First-principles data

GeAs3S6 (R3) | r²SCAN | width of the clear window above the lowest plasmon 0.20 eV | width of the hyperbolic range of photon energy 0.03 eV | chroma C* 7 | lightness L* 59 | redness a* 4 | yellowness b* -6
rock-salt InAs (Fm-3m) | r²SCAN | width of the clear window above the lowest plasmon 0.00 eV | width of the hyperbolic range of photon energy 0.00 eV | chroma C* 8 | lightness L* 80.8 | redness a* -2 | yellowness b* -7
Y5Se4S (I4/mmm) | r²SCAN | width of the clear window above the lowest plasmon 0.00 eV | width of the hyperbolic range of photon energy 0.00 eV | chroma C* 40 | lightness L* 82 | redness a* -1 | yellowness b* 40
Sr2NbO4 (I4/mmm) | r²SCAN | width of the clear window above the lowest plasmon 2.62 eV | width of the hyperbolic range of photon energy 0.58 eV | chroma C* 6 | lightness L* 31 | redness a* -4 | yellowness b* -5
Sc3SiTe2 (C2/m) | r²SCAN | width of the clear window above the lowest plasmon 0.00 eV | width of the hyperbolic range of photon energy 0.04 eV | chroma C* 4 | lightness L* 68 | redness a* 3 | yellowness b* 2
La4GeSbTe2 (P2/m) | r²SCAN | width of the clear window above the lowest plasmon 0.14 eV | width of the hyperbolic range of photon energy 0.00 eV | chroma C* 3 | lightness L* 64 | redness a* -3 | yellowness b* -1
GaTa4Te4Se4 (F-43m) | r²SCAN | width of the clear window above the lowest plasmon 0.00 eV | width of the hyperbolic range of photon energy 0.00 eV | chroma C* 5 | lightness L* 63 | redness a* 5 | yellowness b* -1
Sr5Bi3O12 (P-1) | r²SCAN | width of the clear window above the lowest plasmon 0.71 eV | width of the hyperbolic range of photon energy 0.43 eV | chroma C* 11 | lightness L* 48 | redness a* -3 | yellowness b* 10
KSrNb2O6 (P4/mmm) | r2SCAN+rVV10 | width of the clear window above the lowest plasmon 2.35 eV | width of the hyperbolic range of photon energy 0.00 eV | chroma C* 26 | lightness L* 18 | redness a* 8 | yellowness b* -25
Er4Sb3Te (Pmmm) | r2SCAN+D4 | width of the clear window above the lowest plasmon 0.00 eV | width of the hyperbolic range of photon energy 0.00 eV | chroma C* 4 | lightness L* 67 | redness a* -3 | yellowness b* -2